Within a fit to the RPA's screening (on r²SCAN's bands), MgCa3Te4 (space group #166) is found to have an inverse screening radius of 1.18 Å⁻¹.

Ca2Sr2Ba2RbH5S4 (space group #139) was studied in a fit to the RPA's screening (on r²SCAN's bands), where its inverse screening radius equals 1.21 Å⁻¹.

Within a fit to the RPA's screening (on r²SCAN's bands), HgNaAs7O18 (space group #160) is found to have an inverse screening radius of 1.41 Å⁻¹.

HgAg2GeS4 (space group #7) was studied in a fit to the RPA's screening (on r²SCAN's bands), where its inverse screening radius equals 1.24 Å⁻¹.

PbBi6O20S3 (space group #2) was studied in a fit to the RPA's screening (on r²SCAN's bands), where its inverse screening radius equals 1.34 Å⁻¹.

CsTeO2F (space group P21/c) was studied in a fit to the RPA's screening (on r²SCAN's bands), where its inverse screening radius equals 1.27 Å⁻¹.

BiLa3O4Se3 (space group #38) was studied in a fit to the RPA's screening (on r²SCAN's bands), where its inverse screening radius equals 1.27 Å⁻¹.

Within a fit to the RPA's screening (on r²SCAN's bands), rock-salt magnesium sulfide (space group #225) is found to have an inverse screening radius of 1.29 Å⁻¹.